Calculated properties

Ni₃IrGe₂Si₂ [I4mm], neutral Ir antisite on the Ni site (Ir_Ni) (next to 4 Ge and 2 Si), relative to the pure elements, supercell of 32 atoms | PET-OMat-S (machine-learned potential) | formation energy E_f 0.16 eV
(001) Al₂Si₂O₇ surface [C2/c], 8.8-Å-thick slab | optB88-vdW | IP 7.18 eV
(110) Ta₃Ti surface [Fm-3m], 7.0-Å-thick slab | DFT-PBE (remark: doubtful) | DOS near EF (about ±0.2 eV) 1.651 states/eV per atom
HgIn₂ [I4/mmm], In-site Cd (Cd_In), Cd doping level: 25% | DFT-PBEsol (remark: doubtful) | lattice constant a 3.304 Å | unit-cell edge length c 13.11 Å